Within r²SCAN, Be2Co5FeTa2 [P4/mbm, #127] is found to have an energy of formation of -0.22 eV/atom.
Within r²SCAN, Hf3AuN2 [Cmcm, #63] is found to have an energy of formation of -1.46 eV/atom.
Within r²SCAN+U, Mn11Sb2O14 [R-3m, #166] is found to have an energy of formation of -1.79 eV/atom.
ZnRuThH2 [P6_3/mmc, #194] was studied in GGA-PBEsol, where its energy of formation equals -0.42 eV/atom.